Calculated properties

At the r²SCAN+U level, V(SO4)F [P-1] shows a saturation magnetic polarisation Js of 0.27 T. At the r²SCAN level, Nb₂FeB₂ [Cmmm, #65] shows a saturation magnetic polarisation Js of 0.43 T and a spin polarization at EF of -6 %. At the r²SCAN level, ZrVNi [Imma, #74] shows a saturation magnetic polarisation Js of 0.12 T and a spin polarization at EF of 16 %. According to r²SCAN, La5Al3 [I4/mcm] has a saturation magnetic polarisation Js of 0.017 T and a spin polarization at EF of -2 %. According to r²SCAN+rVV10, AuTa2F12 [P-1] has a saturation magnetic polarisation Js of 0.055 T. At the r²SCAN level, NaCrNpO₆ [C2/c, #15] shows a saturation magnetic polarisation Js of 0.20 T. At the r²SCAN level, Mn4GaGeC2 [P-6m2] shows a saturation magnetic polarisation Js of 0.61 T and a spin polarization at EF of -18 %. According to r²SCAN, BaLa(BO₃)₂ [C2/c, #15] has a saturation magnetic polarisation Js of 0.080 T and a spin polarization at EF of -100 %. According to r²SCAN, TiMnFeSb [F4̄3m, #216] has a saturation magnetic polarisation Js of 0.82 T and a spin polarization at EF of -74 %. According to r²SCAN+rVV10, Ba4RhAuCl2 [P2/m] has a saturation magnetic polarisation Js of 0.011 T and a spin polarization at EF of -1 %. At the r²SCAN+U level, Na₂LiCeI₆ [R3, #146] shows a saturation magnetic polarisation Js of 0.030 T. At the r²SCAN level, Ti6GaC [R-3] shows a saturation magnetic polarisation Js of 0.099 T and a spin polarization at EF of 8 %. According to r²SCAN+rVV10, Al₂AmCl₈ [P2/c, #13] has a saturation magnetic polarisation Js of 0.28 T. At the r²SCAN level, Cs₃Tl₂PuO₆ [C2/m, #12] shows a saturation magnetic polarisation Js of 0.044 T. At the r²SCAN level, Rb₂LiMnH₆ [P3̄m1, #164] shows a saturation magnetic polarisation Js of 0.16 T. According to r²SCAN, LiCuV₄O₁₂ [C2, #5] has a saturation magnetic polarisation Js of 0.10 T. At the r²SCAN level, Co₅Al [Cmmm, #65] shows a saturation magnetic polarisation Js of 1.52 T and a spin polarization at EF of -65 %. At the r²SCAN+U level, NaCe2TaO6 [P21/c] shows a saturation magnetic polarisation Js of 0.17 T. At the r²SCAN+U level, Ag3NiPd3O8 [C2/m] shows a saturation magnetic polarisation Js of 0.12 T and a spin polarization at EF of -4 %. At the r²SCAN level, Sc₆PtGa₂ [Immm, #71] shows a saturation magnetic polarisation Js of 0.037 T and a spin polarization at EF of -9 %. At the r²SCAN level, Am₆Mg₇H₂₆ [C2/m, #12] shows a saturation magnetic polarisation Js of 1.13 T. According to r²SCAN+U, Rb₂Pu(PO₄)₂ [P3̄, #147] has a saturation magnetic polarisation Js of 0.20 T. At the r²SCAN level, AcPtSnO₆ [P3̄1c, #163] shows a saturation magnetic polarisation Js of 0.088 T and a spin polarization at EF of -100 %. According to r²SCAN, Mn9Co4Ga11 [Cm] has a saturation magnetic polarisation Js of 0.003 T and a spin polarization at EF of 0.0 %.